Q: What does HISS give for V_O near the a-La2O3/a-SiO2 interface (3.1 Å deep in the a-La2O3 layer measured from interface 1, bonded to 4 La) (remark: one site in one model; the glass itself may hold the carrier; a charge may be bound only by the small cell; the same calculation in HSE06 missed its lab check)?
A: The defect level (0/-1) above EV of a-La2O3 is 4.96 eV.